First-principles data

Compound  Symmetry  Theory  Energy of mixing from Y2CS and Y2CSe in the R-3m structure [meV/atom]
monoclinic Y6C3Se2S  C2/m, No. 12  HISS  5.137